First-principles data

hydroxylated monoclinic HfO2(-111), with 2.3 terminal OH and 2.3 bridging OH per nm², band of the Hf-O stretch of OH bonded to two Hf (mixed with the skeletal bend at Hf bonded to three Cl and three O; one mode per cell) at the reacting site after the step O-H* + HfCl4 → O-HfCl3* + HCl, 1.3 nm² cell by PBEsol (remark: the product may have lower forms) → mean length of the stretching bonds 2.143 Å